{"compound": "tetragonal ordered Cd0.8Zn0.2S", "space_group": "I-4m2", "method": "r2SCAN+rVV10", "shear modulus G [GPa]": 19, "elastic modulus (E) [GPa]": 51}
{"compound": "rhombohedral Sc2MgO (scandium magnesium oxide)", "space_group": "R-3m", "method": "GGA-PBEsol", "shear modulus G [GPa]": 42, "elastic modulus (E) [GPa]": 108}
{"compound": "tetragonal Ca2MnO4 (calcium manganese oxide)", "space_group": "I4/mmm", "method": "r²SCAN", "shear modulus G [GPa]": 98, "elastic modulus (E) [GPa]": 245}
{"compound": "cubic intermetallic Sc2RhGa", "space_group": "Fm-3m", "method": "r²SCAN", "shear modulus G [GPa]": 43, "elastic modulus (E) [GPa]": 114}
{"compound": "tetragonal intermetallic MgPtIn4", "space_group": "I4/mcm", "method": "r2SCAN+rVV10", "shear modulus G [GPa]": 30, "elastic modulus (E) [GPa]": 80}
{"compound": "cubic Mn6Ni16As7 (manganese nickel arsenide)", "space_group": "Fm-3m", "method": "r²SCAN", "shear modulus G [GPa]": 75, "elastic modulus (E) [GPa]": 196}
{"compound": "monoclinic intermetallic Ca2CuIn3", "space_group": "Cm", "method": "r²SCAN", "shear modulus G [GPa]": 29, "elastic modulus (E) [GPa]": 72}
{"compound": "rhombohedral CaSnF6 (calcium tin fluoride)", "space_group": "R-3", "method": "r2SCAN+rVV10", "shear modulus G [GPa]": 16, "elastic modulus (E) [GPa]": 37}
{"compound": "hexagonal NaFeN (sodium iron nitride)", "space_group": "P63mc", "method": "r²SCAN", "shear modulus G [GPa]": 26, "elastic modulus (E) [GPa]": 69}
{"compound": "orthorhombic intermetallic La3PtSn", "space_group": "Pnma", "method": "r2SCAN+rVV10", "shear modulus G [GPa]": 17, "elastic modulus (E) [GPa]": 46}
{"compound": "orthorhombic Zr4Al3Ge (zirconium aluminum germanide)", "space_group": "Pmm2", "method": "r²SCAN", "shear modulus G [GPa]": 61, "elastic modulus (E) [GPa]": 156}
{"compound": "Mg2Pb2As3P", "space_group": "C2", "method": "r2SCAN+rVV10", "shear modulus G [GPa]": 21, "elastic modulus (E) [GPa]": 56}
{"compound": "Co4Al", "space_group": "I4/m", "method": "r²SCAN", "shear modulus G [GPa]": 71, "elastic modulus (E) [GPa]": 188}
{"compound": "triclinic Sr16MoSi7O32", "space_group": "P1", "method": "GGA-PBEsol", "shear modulus G [GPa]": 40, "elastic modulus (E) [GPa]": 104}
{"compound": "cubic intermetallic Sc2RuAg", "space_group": "Fm-3m", "method": "r2SCAN+rVV10", "shear modulus G [GPa]": 42, "elastic modulus (E) [GPa]": 114}
{"compound": "hexagonal NaNi6Ge4 (sodium nickel germanide)", "space_group": "P-6m2", "method": "r²SCAN", "shear modulus G [GPa]": 51, "elastic modulus (E) [GPa]": 137}
{"compound": "orthorhombic Y4ZrN5 (yttrium zirconium nitride)", "space_group": "Immm", "method": "r²SCAN", "shear modulus G [GPa]": 139, "elastic modulus (E) [GPa]": 335}
{"compound": "monoclinic Ni3SiB", "space_group": "C2/m", "method": "r²SCAN", "shear modulus G [GPa]": 73, "elastic modulus (E) [GPa]": 196}
{"compound": "rhombohedral KHoTe2 (potassium holmium telluride)", "space_group": "R-3m", "method": "r2SCAN+rVV10", "shear modulus G [GPa]": 21, "elastic modulus (E) [GPa]": 52}
{"compound": "Gd2MoO6", "space_group": "C2/c", "method": "r2SCAN+rVV10", "shear modulus G [GPa]": 57, "elastic modulus (E) [GPa]": 148}
{"compound": "triclinic Ag16Al15AsTe8Se24", "space_group": "P1", "method": "r²SCAN", "shear modulus G [GPa]": 15, "elastic modulus (E) [GPa]": 42}
{"compound": "Nb2CP MAX phase", "method": "r²SCAN", "shear modulus G [GPa]": 148, "elastic modulus (E) [GPa]": 366}
{"compound": "A15 Nb3Au", "method": "r²SCAN", "shear modulus G [GPa]": 70, "elastic modulus (E) [GPa]": 187}
{"compound": "Rb2Pt(CN)4", "space_group": "Imma", "method": "r²SCAN", "shear modulus G [GPa]": 6, "elastic modulus (E) [GPa]": 16}